{"compound": "monoclinic Sr2ZrRuO6", "space_group": "C2/m", "system": "+1.5% [100] uniaxial strain", "method": "PBE", "average volume per atom [Å³/atom]": 13.4}
{"compound": "orthorhombic Ga2AlAs3", "space_group": "Imm2", "system": "biaxial ε∥ = -1.5%, (001) plane", "method": "GFN1-xTB (tight binding)", "average volume per atom [Å³/atom]": 22.9}